Compound & Space group & Case & Functional & Remark & Surface energy [J/m²] \\
\hline
LaAg2Zn & R-3m & (10-10) surface, 7.9 Å film & HSE06 & doubtful: it includes the strain energy of another functional's geometry & 0.80 \\
ZnMg$_{2}$SSe$_{2}$(100) & #36 & 12.3 Å slab & HSE06 & - & 0.48 \\
NiAs-type NbS(11$\bar{2}$0) & - & 9.8 Å slab & MACE-MPA-0 (machine-learned potential) & - & 0.87 \\
CoLaN$_{3}$(100) & #2 & 8.1 Å slab & PBEsol & - & 0.63 \\
Zn$_{2}$SnSb$_{2}$(100) & #108 & 16.6 Å slab & PBEsol & - & 0.45 \\
RhRu$_{5}$(11$\bar{2}$0) & #187 & 6.7 Å slab & r²SCAN & - & 3.46 \\
SnCa$_{4}$P(101) & #123 & 12.3 Å slab & r²SCAN & - & 0.54 \\
SrGeF$_{6}$(110) & #225 & 14.9 Å slab & HSE06 & - & 0.55 \\